Calculated properties

* P6₃mc phase of AlN with 1.39% of its aluminum atoms replaced by tin (6.7×10²⁰ cm⁻³), neutral dopants arranged periodically, fixed undoped r2SCAN cell, without spin-orbit interaction: TASK on r2SCAN geometries (remark: not checked against measurements; the conduction band edge is ill-defined) shift upon doping of the lowest component of the split minority-spin CBM -1.024 eV, spectral weight of the lowest level of the split conduction band edge (minority spin) 24 %, dopant-induced shift ΔE of the second-lowest sublevel of the minority-spin conduction-band edge 0.155 eV, spectral weight of the second-lowest-energy component of the split conduction band minimum in the minority-spin channel 71 %